clean (100) facet of the cubic polymorph of TaN (distorted structure), surface Ta atom (bonded to 5 N, and to O of the adsorbate; 0.4 Å below the adsorbate-free surface's top heavy atom) beside reacted SiMe3(OMe) (split into C3H9Si (on N) and CH3O (on Ta)), coverage 0.65 per nm²
functional: r²SCAN+rVV10
remark: the thin slab distorts; the surface is metastable, as it has a lower form; other products may be lower
shortest bond length Ta-N: 2.21 Å
longest bond length Ta-N: 2.37 Å
bond length Ta-O (to the adsorbate): 1.95 Å